Simulation summary

* La2AuAgAl6 (space group P4mm): PET-OMAD-S (machine-learned potential) G_Hill 39.43 GPa, modulus of elasticity (Hill average) 101.4 GPa, single-crystal elastic constant C11 116.8 GPa, single-crystal elastic constant C12 57.06 GPa, single-crystal elastic constant C13 58.92 GPa, single-crystal elastic constant C33 129.5 GPa
* CuAu-type InGaP2: PET-OMAD-S (machine-learned potential) G_Hill 34.33 GPa, modulus of elasticity (Hill average) 88.64 GPa, single-crystal elastic constant C11 124.1 GPa, single-crystal elastic constant C12 32.09 GPa, single-crystal elastic constant C13 54.88 GPa, single-crystal elastic constant C33 104.6 GPa
* Fe6PtAu (space group P4/mmm, no. 123): MACE-MPA-0 (machine-learned potential) G_Hill 53.59 GPa, modulus of elasticity (Hill average) 144.6 GPa, single-crystal elastic constant C11 194.5 GPa, single-crystal elastic constant C12 140.8 GPa, single-crystal elastic constant C13 144.1 GPa, single-crystal elastic constant C33 189.0 GPa
* VNbN2 (space group P63/mmc): PET-OMat-S (machine-learned potential) G_Hill 227.3 GPa, modulus of elasticity (Hill average) 551.2 GPa, single-crystal elastic constant C11 585.6 GPa, single-crystal elastic constant C12 159.8 GPa, single-crystal elastic constant C13 161.3 GPa, single-crystal elastic constant C33 754.6 GPa
* BAlN2 (space group P-4m2, no. 115): PET-MAD-S 1.6 (machine-learned potential) G_Hill 190.4 GPa, modulus of elasticity (Hill average) 462.3 GPa, single-crystal elastic constant C11 581.1 GPa, single-crystal elastic constant C12 39.01 GPa, single-crystal elastic constant C13 164.4 GPa, single-crystal elastic constant C33 535.7 GPa
* InAg3O2 (space group Pmma, no. 51): GGA-PBE G_Hill 3.76 GPa, modulus of elasticity (Hill average) 10.98 GPa
* RbSrFe4As4 (space group C2/m, no. 12): SevenNet-l3i5 (machine-learned potential) G_Hill 25.02 GPa, modulus of elasticity (Hill average) 66.10 GPa, isotropic Poisson ratio (VRH) 0.321, longitudinal sound speed in the polycrystalline material 3.991 km s⁻¹, polycrystalline shear wave velocity 2.051 km s⁻¹, Debye temperature from elastic wave velocities 254.3 K
* Ga4P2AsSb (space group R3m, no. 160): GFN1-xTB (tight binding) G_Hill 12.32 GPa, modulus of elasticity (Hill average) 34.66 GPa, single-crystal elastic constant C11 79.72 GPa, single-crystal elastic constant C12 68.83 GPa, single-crystal elastic constant C13 34.53 GPa, single-crystal elastic constant C33 120.0 GPa
* VTa5C6 (space group P-3m1, no. 164): PET-OMAD-S (machine-learned potential) G_Hill 164.1 GPa, modulus of elasticity (Hill average) 416.8 GPa, single-crystal elastic constant C11 509.9 GPa, single-crystal elastic constant C12 174.6 GPa, single-crystal elastic constant C13 222.5 GPa, single-crystal elastic constant C33 452.9 GPa
* magnesium metastannate (MgSnO3) (space group Pm-3m, no. 221): GGA-PBEsol G_Hill 72.78 GPa, modulus of elasticity (Hill average) 186.6 GPa, single-crystal elastic constant C11 280.8 GPa, single-crystal elastic constant C12 73.70 GPa, single-crystal elastic constant C44 57.29 GPa
* Sn2SbBr (space group P-6m2, no. 187): GGA-PBEsol G_Hill 15.33 GPa, modulus of elasticity (Hill average) 40.58 GPa, single-crystal elastic constant C11 51.38 GPa, single-crystal elastic constant C12 27.03 GPa, single-crystal elastic constant C13 32.08 GPa, single-crystal elastic constant C33 63.99 GPa
* Cu2InAlO4 (space group P-3m1, no. 164): GGA-PBEsol G_Hill 47.97 GPa, modulus of elasticity (Hill average) 130.2 GPa, single-crystal elastic constant C11 199.3 GPa, single-crystal elastic constant C12 85.74 GPa, single-crystal elastic constant C44 24.11 GPa
* Nb2WO6 (space group P42/mnm, no. 136): PET-OMat-S (machine-learned potential) G_Hill 60.58 GPa, modulus of elasticity (Hill average) 167.0 GPa, single-crystal elastic constant C11 316.7 GPa, single-crystal elastic constant C12 217.4 GPa, single-crystal elastic constant C13 174.9 GPa, single-crystal elastic constant C33 298.4 GPa
* SnSi7 (space group P-43m, no. 215): DFT-LDA G_Hill 53.88 GPa, modulus of elasticity (Hill average) 133.3 GPa, single-crystal elastic constant C11 138.6 GPa, single-crystal elastic constant C12 57.34 GPa, single-crystal elastic constant C44 65.07 GPa
* BaSrPd4Sb4 (space group C2/m, no. 12): PET-OMAD-S (machine-learned potential) G_Hill 22.23 GPa, modulus of elasticity (Hill average) 60.48 GPa
* MgCd3Zn4O8 (space group Pm, no. 6): MACE-MPA-0 (machine-learned potential) G_Hill 28.62 GPa, modulus of elasticity (Hill average) 78.85 GPa, isotropic Poisson ratio (VRH) 0.377, longitudinal sound speed in the polycrystalline material 5.108 km s⁻¹, polycrystalline shear wave velocity 2.267 km s⁻¹, Debye temperature from elastic wave velocities 316.1 K